| formula | symmetry | system | method | remark | result |
|---|---|---|---|---|---|
| clean amorphous InGaZnO$_4$ | - | surface O atom (bonded to Ga and In, and to Ga of the adsorbate; 0.2 Å below the adsorbate-free surface's top heavy atom) beside reacted GaMe3 (split into C2H6Ga (on O) and CH3 (on Ga)), adsorbate coverage of 0.86 per nm² | r²SCAN on r²SCAN+rVV10 geometries | one small patch, and a learned potential made the glass; other products may be lower | ground-state q$_{Bader}$(O) -1.25 e; QTAIM charge of O in the presence of the core hole, including the hole's charge -0.77 e |
| gas-phase reaction Al(acac)Cl2 → Al(CH3C(O)CHC(CH2)O)Cl + HCl | - | acac: acetylacetonate | CCSD(T)//PBE0-D3(BJ) | not checked against measurements | 298 K enthalpy of reaction 281.2 kJ mol⁻¹ |
| cubic Mo (molybdenum) | Im$\bar{3}$m, No. 229 | (211) slab, slab thickness 15.4 Å, 1×1 surface unit cell, geometry optimized, interplanar distance at the cut 1.29 Å, uppermost Mo atom | r2SCAN | - | atomic displacement along the outward surface normal from the bulk-truncated position -0.18 Å; in-plane displacement from the bulk position 0.05 Å; net Bader charge -0.15 e; minimum Mo-Mo distance 2.506 Å |
| O_Ru in RuAl(110) (Al/Ru-terminated, site depth 4.2 Å) | - | O moves off-site on relaxation | r²SCAN+rVV10 on rescaled rev-vdW-DF2 geometries | the same calculation in rev-vdW-DF2 missed its lab check on pure metals; the slab may have a lower magnetic state | incorporation energy of O in place of Ru (vs. gaseous H$_2$O less H$_2$ for O, crystalline Ru for the removed atom) 2.64 eV |
| the gas-phase dissociation RuEt⁺ (rearranged) → Ru + C2H5⁺ | - | - | ωB97M-V//ωB97X-D3(BJ) | not checked against measurements; an atom's spin-orbit lowering may be too small | ΔE$_{diss}$(0 K) 3.61 eV |
| initially bare α-Al2O3(0001), after adsorbing 5.1 HCl per nm² | - | 1.37 nm² cell | HSE06//r²SCAN+rVV10 | - | vacuum level shift relative to the unmodified surface, referenced to the electrostatic potential deep in the slab 2.62 eV |
| Ga$_2$O$_3$ with an amorphous structure | - | Ga atom (bonded to 4 O; 2.66 Å from the defect) at an O vacancy (charge +2; the missing O was bonded to 3 Ga; nearest metals Ga at 1.9 Å, Ga at 2.0 Å, Ga at 2.1 Å, Ga at 2.7 Å and Ga at 2.9 Å) | r2SCAN | such values missed their lab check; a learned potential made the glass | quadrupole interaction constant C_Q of the ⁷¹Ga nucleus -16.1 MHz; quadrupole asymmetry parameter η 0.42 |
| aqueous conversion of [Cu(C2H7NO)(H2O)2]⁺ (T-shaped, singlet, ligand bound by 1 amine N, protonated at alcohol O) to [Cu(C2H7NO)(H2O)3]⁺ (seesaw, singlet, ligand bound by 1 amine N, protonated at alcohol O) | - | balanced by liquid water; ligand, in any protonation state: ethanolamine | r²SCAN-D4/SMD//B3LYP-D4 with no outer waters | not checked against measurements | change in standard Gibbs free energy at 25 °C 9.4 kJ mol⁻¹ |
| amorphous SiO$_2$ with 4.1 OH per 100 Å² of surface | - | reaction OH* + HCOOH → O2CH* + H2O, 10 Pa gas pressure, 1.45 nm² cell | transition-state theory on HSE06-D3(BJ)//r²SCAN+rVV10 | r2SCAN+rVV10 missed its lab check on sticking probabilities; a higher saddle may lie on the way; an unconfirmed saddle; one patch of a glass that a learned potential made; other bonds change too; the slab has a lower form; with estimated vibrations | lg(r$_{net}$ / s⁻¹) per site, competing pathways excluded, T = 150 °C -2.6; lg(r$_{net}$ / s⁻¹) per site, competing pathways excluded, T = 250 °C -2.3; lg(r$_{net}$ / s⁻¹) per site, competing pathways excluded, T = 350 °C -2.1; lg(r$_{net}$ / s⁻¹) per site, competing pathways excluded, T = 450 °C -1.9 |
| PH$_3$ adsorbed on the Co(0001) surface | - | - | rev-vdW-DF2 | some starts fell apart, so it may be short-lived | change in zero-point energy upon adsorption 0.08 eV; net QTAIM charge on the adsorbate 0.11 e; adsorption-induced work function shift Δφ for a surface area of 0.85 nm² per adsorbate -0.70 eV; largest harmonic frequency of the adsorbed species 2309 cm-1 |
| β-Si3N4(0001) with 6.0 NH2 and 6.0 NH per nm² | - | reaction N-H* + B2H6 → N-B2H5* + H2 (first ligand exchange), 1.50 nm² cell | HSE06-D3(BJ)//r²SCAN+rVV10 | r2SCAN+rVV10 missed its lab check on barriers; a higher saddle may lie on the way; other bonds change too; the saddle covers only a later part of the step | activation barrier relative to the start of the reaction pathway 1.73 eV; TS energy vs. separated reactants 0.85 eV; barrier for the back reaction of the adsorbed products 1.64 eV |
| acetylacetone (enol) adsorbed on fluorinated wurtzite ZnO(10-10), with 11.9 F per nm² | - | coverage 0.75 per nm², intact | r²SCAN+rVV10 | the surface is metastable, as it has a lower form; at best metastable, as a reacted form is lower in r2SCAN+rVV10; a bond of the surface opens | net atoms-in-molecules (Bader) charge on the adsorbate 0.11 e; shift in the local vacuum level above the surface upon adsorption -1.52 eV |
| single gas-phase pair of neutral C and Ru atoms | - | lowest-lying state found, unrestricted orbitals | scalar-relativistic r²SCAN | - | net number of unpaired electrons at 0.45 Å 0.00; net number of unpaired electrons at 0.5 Å 0.00; net number of unpaired electrons at 0.6 Å 0.00; net number of unpaired electrons at 0.7 Å 2; net number of unpaired electrons at 0.8 Å 0.00; net number of unpaired electrons at 0.9 Å 0.00 |
| monolayer MoS$_2$ | - | one impact of a neutral 25 eV Ar atom, normally incident on a substrate at 0 K, aimed 0.1 Å off the center of the widest hollow among the outermost atoms, along a line 1.73 and 1.87 Å from two top-layer sulfur atoms, depths from the outermost substrate atom, negative on the vacuum side | r²SCAN molecular dynamics | one trajectory, not a mean | rise in potential energy 582.7 fs into the simulation 6.91 eV |
| AlN (aluminium nitride) | - | $\mathrm{N_{i}}$ center, charge -2, spin 1/2, about Cs symmetry, nucleus: Al with 4 N at 1.77 to 1.90 Å, 3.1 Å from the atom with the most spin | r²SCAN on HSE06 geometries | this charge is never the stable one; the sign means little, as η is near 1 | ²⁷Al quadrupolar coupling constant -10.6 MHz |
| In-Ga-O in the amorphous phase (In:Ga at. ratio 3:1) | - | O atom (neighbours Ga at 1.86 Å (which has 4 O), Ga at 1.92 Å (5 O), In at 2.14 Å (6 O)), defect-free, melt-quenched sample 2, broadened by 1 eV, energy scale aligned to the experimental peak of ZnO | LAK with a full core hole on r²SCAN geometries | such values missed their lab check; a learned potential made the glass | energy position of peak 5 of 5 in the O K-edge X-ray absorption near-edge structure 547.3 eV |